Calculated properties

| Formula | Case | Theory | Remark | Core-level Hf 4f7/2 binding energy (from the vacuum level of the adsorbate-free surface, calibrated to one measured line) [eV] |
|---|---|---|---|---|
| bare, unpassivated (-111) surface of the monoclinic polymorph of HfO2 | surface Hf atom (bonded to 6 O, and to F of the adsorbate; 1.1 Å below the adsorbate-free surface's top heavy atom; one of 2 alike) beside intact adsorbed MoF6, coverage 0.76 × 10¹⁴ cm⁻² | HSE06 ΔSCF on r2SCAN+rVV10 geometries | its lab check passed, but had no case like this; its calibration, in a metal, may not carry over; at best metastable, as a reacted form is lower; less sure for a transition metal in a compound | 21.83 |